DFT results

At the vdW-DF-C09 level, a selenium dopant on a phosphorus site (Se(P)) (site 2 of 3) in In7P3As3Sb (space group #44) (1 in every 6 substituted) (remark: doubtful: it includes the strain energy of another functional's geometry) shows a substitutional energy of -0.06 eV.

According to HISS, a (100)-oriented surface of FeCo2Pt (space group #119) (film thickness 3.6 Å) (remark: doubtful: the run may have ended in a false, metastable or unconverged electronic or spin state) has a net spin moment of 1.95 Bohr magnetons per atom.

According to HSE, LaAgS2O8 (space group #164) has a median ħω of optical transitions of 13.63 eV.

According to PET-OMAD-S+D3(BJ) (machine-learned potential), a magnesium dopant on a zinc site (Mg(Zn)) (site 2 of 4) in Hg2Zn4S3Se3 (space group #1) (1 in every 8 substituted) has a substitutional energy of -1.23 eV.

According to HSE03, a (110)-oriented surface of IrGe (space group #62) (film thickness 4.5 Å) has a calculated VBM–CBM gap of 0.00 eV. Experiment gives bulk IrGe (B13, MnP type, Pnma) a band gap of 0 eV (a metal, no gap).

According to GGA-PBEsol, a neutral F interstitial in K3Ta2NbO9 (space group Cmmm) (30-atom cell, from the pure elements) has a formation enthalpy of 0.96 eV.

At the optB88-vdW level, Ti3Mo2Co (space group #123) shows a N(E) within ~0.2 eV of EF of 1.148 states/eV per atom, a spin polarization near EF of -1.13 % and a highest spin moment of any atom of 0.306 μ_B.

According to mBEEF, a (100)-oriented surface of Ta4Ru (space group #87) (film thickness 3.6 Å) has a N(E) within ~0.2 eV of EF of 0.970 states/eV per atom.

At the HSE12 level, a (100)-oriented surface of Na3GaI4 (space group #139) (film thickness 9.6 Å) shows an electron affinity χ of 2.13 eV.

According to GGA-PBEsol, a lead dopant on a molybdenum site (Pb(Mo)) (next to 3 Mo, 1 Ti and 12 V) in TiV8Mo3 (space group #156) (1 in every 9 substituted) has a N(E) within ~0.4 eV of EF of 0.900 states/eV per atom.

According to MACE-MPA-0 (machine-learned potential), a tantalum dopant on a titanium site (Ta(Ti)) (site 2 of 3) in Ti10Ge7 (space group #162) (1 in every 20 substituted) has a substitutional energy of 0.56 eV.

According to GGA-PBEsol, Cd3Hg4STe6 (space group Cm) has a volume of 32.8 Å^3/atom.